Computed values

| Formula | Symmetry | Functional | Volume [Å³ per atom] |
|---|---|---|---|
| TaRuCoMg | F-43m | r2SCAN | 14 |